{"formula": "layered hexagonal (held flat) AlN with Lu on 16.7% of the cation sites", "case": "clamped to the wurtzite phase's (0001) plane at -2% biaxial strain, one quasi-random Al40Lu8N48 cell", "xc": "HSE06 on r2SCAN+rVV10 geometries", "remark": "this method missed its lab check", "calculated band gap (counting any defect levels) [eV]": 3.56}
{"formula": "cubic gallium arsenide", "case": "vacancy on the As sublattice next to a vacancy on the Ga sublattice (V_As–V_Ga), charge -1, spin 1/2, about Cs symmetry, nucleus: As with 4 Ga at 2.45 to 2.46 Å, 6.21 Å from the atom with the most spin, mean of 2 alike", "xc": "HSE06", "remark": "this charge is never the stable one; the isotropic part lacks core polarization; in a test radical the isotropic part was over 25% off the all-electron value", "isotropic ⁷⁵As hyperfine coupling a [MHz]": 30.2, "axial ⁷⁵As hyperfine coupling b (A∥ = a + 2b) [MHz]": 4.51}
{"formula": "bare monoclinic-phase HfO2 (001) substrate", "case": "surface Hf atom (bonded to 5 O, and to O of the adsorbate; 0.9 Å below the adsorbate-free surface's top heavy atom; one of 2 alike) beside reacted EtOH (split into C2H5O (on Hf) and H (on O)), surface concentration Γ = 0.95 nm⁻²", "xc": "HSE06 ΔSCF on r2SCAN+rVV10 geometries", "remark": "its lab check passed, but had no case like this; the surface is metastable, as it has a lower form; other products may be lower; less sure for a transition metal in a compound", "core-level Hf 4f7/2 binding-energy shift (relative to the substrate's own line) [eV]": 0.05}
{"formula": "reactant complex of the gas-phase reaction CoCp(CO) + SiF(OH)(OSiH3)2 → CoH(OSiF(OSiH3)2)Cp(CO)", "case": "triplet; second reactant: a molecular model of a silanol beside a fluoride; surface modeled: silica", "xc": "PW6B95-D3(BJ)//ωB97X-D3(BJ)", "remark": "not checked against measurements", "enthalpy at 298 K relative to the separated reactants [kJ/mol]": -46.8}
{"formula": "a-InGaZnO4 obtained at a quenching rate of 270 K ps⁻¹", "case": "Zn atom (bonded to 5 O; to 4 O without the defect; 3.50 Å from the defect) at an O vacancy holding two H (charge 0; as two H on metals; the missing O was bonded to 1 In, 1 Ga and 2 Zn; nearest metals Ga at 1.9 Å, Zn at 2.1 Å, Zn at 3.1 Å, In at 3.3 Å and In at 3.4 Å)", "xc": "HSE06 on r2SCAN geometries", "remark": "such values missed their lab check; a learned potential made the glass; includes a lasting rearrangement of the glass", "quadrupole coupling C_Q of ⁶⁷Zn [MHz]": -27.9}
{"formula": "sinoite (disilicon dinitride oxide)", "case": "B-on-Si substitution (B_Si)", "xc": "HSE06", "remark": "a lower state may be missing; not checked against measurements", "zero phonon line (electron capture at charge 0) [eV]": 5.54, "relaxation energy (electron capture at charge 0) [eV]": 1.05, "mean phonon energy (electron capture at charge 0) [meV]": 103, "lower bound on the Huang Rhys factor (electron capture at charge 0)": 10.2, "classical barrier to nonradiative capture (electron capture at charge 0) [eV]": 4.81, "emission peak if radiative (electron capture at charge 0) [eV]": 4.49}
{"formula": "the first transition state in the aqueous cleavage of the Si-N bond of Si(OH)3-NHCH3 (a cluster model of SiCN) by F⁻", "case": "3 further explicit waters, etchant at 1 mol/L, associative path; at this point: Si-F forms", "xc": "B3LYP-D4/C-PCM", "Si-N distance (bond to the leaving group) [Å]": 1.738, "magnitude of the imaginary frequency [cm-1]": 157, "Si-F distance (forming bond) [Å]": 2.219, "angle between the forming bond and the bond to the leaving group [degrees]": 81}
{"formula": "Si₂Ge-back-bonded Ge dangling bond near the interface of SiO2 with strain-free Si0.75Ge0.25(001)", "case": "0.9 Å into the Si0.75Ge0.25 from interface 1, total charge 0, reaction: Ge• + H2 → Ge-H + H", "xc": "RPBE + transition-state theory with a kT/h prefactor", "remark": "one path at one site in one model; the released atom ends up bonded, not free; an end point may not be fully relaxed; the same calculation in HSE06 missed its lab check", "log10 of the zero-point-corrected forward rate per second (at 125 °C)": -1.8, "log10 of the zero-point-corrected forward rate per second (at 400 °C)": 4.4, "log10 of the zero-point-corrected reverse rate per second (at 125 °C)": 9.0, "log10 of the zero-point-corrected reverse rate per second (at 400 °C)": 10.8}
{"formula": "Ge-doped m-Hf0.5Zr0.5O2 (P21/c), 3.12 cat% Ge", "case": "σ = 0, single SQS configuration, Zr16Hf15GeO64", "xc": "r2SCAN+rVV10", "remark": "not checked against measurements", "Hill bulk modulus [GPa]": 187, "Hill shear modulus [GPa]": 93}
{"formula": "otherwise H-terminated Si(110)", "case": "reaction SiCl3* + H* → SiCl2* + HCl(g) (elimination from an adsorbed fragment; the group's Cl leaves with the other site's H, and its Si atom bonds to that site) at two bonded surface atoms (Ge-SiCl3 and Ge-H), 1.25 nm² supercell", "xc": "HSE06-D3(BJ)//r2SCAN+rVV10", "remark": "its k-points omit Γ, so the gap may be too wide; the saddle may be that of another motion", "calculated gap of the thin slab with its surface states (at the transition state) [eV]": 1.57}
{"formula": "Zr/Mo(110) (single adatom)", "xc": "RPBE", "remark": "the same calculation in r2SCAN+rVV10 missed its lab check on metal adatoms", "adsorption energy from the free atom (negative if bound) [eV]": -5.570}
{"formula": "reaction Cu(dmap)2* → Cu(dmap)* + dmap* on Al-terminated θ-CuAl2(001)", "case": "dmap: 1-dimethylamino-2-propoxide", "xc": "harmonic transition-state theory on RPBE//rev-vdW-DF2", "remark": "the saddle has no imaginary mode on a rigid slab", "log10 of the forward rate constant in s⁻¹ (200 °C)": 10.3, "log10 of the forward rate constant in s⁻¹ (300 °C)": 10.6, "log10 of the forward rate constant in s⁻¹ (400 °C)": 10.8, "log10 of the backward rate constant in s⁻¹ (300 °C, per site at unit coverages)": 2.0, "log10 of the reaction probability per collision from the gas (300 °C)": 0.0}
{"formula": "SrHfO3 perovskite", "case": "space group Pnma, zero stress, pseudocubic axes with a ≤ b ≤ c", "xc": "PBEsol", "remark": "not checked against measurements", "mean bond angle at the anions that join octahedra [degrees]": 156.4, "largest deviation of a cell angle from 90° [degrees]": 0.4}
{"formula": "Ru(0001), with a quarter layer of O in hcp hollows (2×2)", "case": "surface Ru atom (bonded to H and 9 Ru; 1.2 Å below the adsorbate-free surface's top heavy atom) beside reacted AlH3(NMe3) (split into C3H11AlN (on O and Ru) and H (on Ru)), coverage 0.99 per nm²", "xc": "PBEsol ΔSCF on r2SCAN+rVV10 geometries", "remark": "its lab check passed, but had no case like this; other products may be lower", "core-level Ru 3d5/2 binding energy (from the Fermi level, calibrated to one measured line) [eV]": 279.52, "core-level Ru 3d5/2 binding-energy shift (relative to the substrate's own line) [eV]": -0.47}
{"formula": "surface decomposition of SiHBr3* to SiBr3* + H* on the Si termination of Mo3Si(110)", "xc": "harmonic transition-state theory on r2SCAN+rVV10//rev-vdW-DF2", "remark": "the same calculation in rev-vdW-DF2 missed its lab check on barriers; the barrier may be too low, as DFT didn't follow the whole path; it probably has a faster way to split", "log10 of the forward rate constant in s⁻¹ (200 °C)": 8.0, "log10 of the forward rate constant in s⁻¹ (300 °C)": 8.8, "log10 of the forward rate constant in s⁻¹ (400 °C)": 9.4, "log10 of the backward rate constant in s⁻¹ (300 °C, per site at unit coverages)": -0.7, "log10 of the reaction probability per collision from the gas (300 °C)": -2.7}
{"formula": "atomic hydrogen adsorbed on rhodium (111) with fluorine preadsorbed at 13.9 atoms/nm²", "case": "surface cell area 1.01 nm²", "xc": "optB88-vdW//rev-vdW-DF2", "remark": "the same calculation in rev-vdW-DF2 missed its lab check on clean surfaces; an adsorbed atom has sunk below the surface", "formation energy (against H2(g)) [eV]": 0.47, "change in adsorption energy from the clean surface (positive if weaker) [eV]": 0.93}
{"formula": "a-Si3N4 slab terminated by NH2 (4.3 nm⁻²) and NH (4.3 nm⁻²)", "case": "reaction Ru(chd)(CO)3 → Ru(chd)(CO)2* + CO (Ru(chd)(CO)3 = tricarbonyl(1,3-cyclohexadiene)ruthenium) at a full inhibitor layer of acetic acid (bound by AcOH + NH2* → C2H3O2* + NH3; 4.3 per nm²), less one molecule per cell,, 1.16 nm² supercell", "xc": "r2SCAN+rVV10", "remark": "an unconfirmed saddle; one patch of a glass that a learned potential made; the slab has a lower form", "reacting Ru-N distance at the transition state [Å]": 2.95, "reacting Ru-C distance at the transition state [Å]": 2.84}
{"formula": "Ir self-diffusion (bulk)", "xc": "PBEsol", "remark": "the same calculation in r2SCAN missed its lab check", "activation energy including any defect formation [eV]": 4.70}
{"formula": "polar Pca2₁ ZrO2 with anion-site N at 3.12% and charge-compensating O vacancies at 1.56% of the O sites", "case": "polar–spacer layer exchange pathway, uniform ferroelectric switching in a Zr32O61N2 supercell at zero stress", "xc": "LDA", "remark": "the same calculation in r2SCAN+rVV10 missed its lab check; real films switch at far lower fields", "intrinsic coercive field from the path's steepest slope (forward) [MV/cm]": 11.4, "intrinsic coercive field from the path's steepest slope (backward) [MV/cm]": 6.9}
{"formula": "W on free-standing 1L h-BN with a V_B whose 3 under-coordinated rim atoms are replaced by O", "xc": "rev-vdW-DF2 on r2SCAN+rVV10 geometries", "remark": "the same calculation in r2SCAN+rVV10 missed its lab check; a lower state that displaces an atom of the sheet isn't counted", "binding energy (at its deepest site, against the free atom, positive if bound) [eV]": 0.33, "energy relative to an adatom on the pristine sheet (at its deepest site) [eV]": 0.02}
{"formula": "monoclinic (P21/c) phase of HfO2 doped with Zr at 50% of cation sites in a planar arrangement filling adjacent cation layers in sequence, perpendicular to the polar phase's c axis", "case": "Hf16Zr16O64 cell at its equilibrium lattice parameters", "xc": "HSE06", "mean static permittivity (at fixed strain)": 18.1, "lowest principal static permittivity (at fixed strain)": 15.2, "middle principal static permittivity (at fixed strain)": 18.6, "highest principal static permittivity (at fixed strain)": 20.4}
{"formula": "fluorine-terminated TiN(111) with fluorine on every site that the next nitrogen layer would occupy", "case": "reaction F* + HfCl4 → Cl* + HfFCl3, 0.93 nm² supercell", "xc": "r2SCAN+rVV10", "Bader charge of the reacting F atom at the transition state [e]": -0.77, "Bader charge of the reacting Hf atom at the transition state [e]": 2.49, "Bader charge of the reacting Cl atom at the transition state [e]": -0.65}
{"formula": "adsorbed BI3 on bare Cu(111)", "case": "coverage 1.14 per nm², reacted: split into BI (on Cu) and 2 × I (on Cu), 2 B-I bonds opened", "xc": "r2SCAN+rVV10", "remark": "this method missed its lab check; other products may be lower", "reactive adsorption energy from the gas (negative if exothermic) [eV]": -3.65}
{"formula": "nonpolar orthorhombic Pbcn polymorph of Hf0.5Zr0.5O2 at an C cation fraction of 6.25%", "case": "σ = 0, single SQS configuration, Hf15Zr15C2O64", "xc": "r2SCAN+rVV10", "remark": "not checked against measurements", "shortest edge of the pseudocubic cell [Å]": 4.910, "middle edge of the pseudocubic cell [Å]": 5.211, "longest edge of the pseudocubic cell [Å]": 5.713}